Computed values

With r2SCAN+rVV10, we obtain for orthorhombic Sm(CO3)(OH) (No. 19) a compression modulus of 83 GPa.

With r2SCAN+rVV10, we obtain for 16H polytype of CdI2 (P63mc) a compression modulus of 19 GPa. Experiment gives CdI2 (CdI2 type, P-3m1) a bulk modulus of 18.04 GPa (298 K, isothermal, Hill average of single-crystal elastic constants, Brillouin scattering).

Calculations on rock salt TaC with DFT-PBEsol yield a compression modulus of 346 GPa. As measured, it has a bulk modulus of 283 GPa (rock salt, single crystal, from measured single-crystal elastic constants).

Calculations on SrAu2O4 (No. 88) with r2SCAN+U yield a compression modulus of 109 GPa.

With DFT (r2SCAN), we obtain for HfTiIr (No. 107) a compression modulus of 181 GPa.

With DFT (r2SCAN), we obtain for Sc4GeTe3 (No. 65) a compression modulus of 69 GPa.

Calculations on Mg2ZrIr3 (Cmmm) with DFT (r2SCAN) yield a compression modulus of 176 GPa.

Calculations on YAlSe3 (No. 6) with r2SCAN+rVV10 yield a compression modulus of 33 GPa.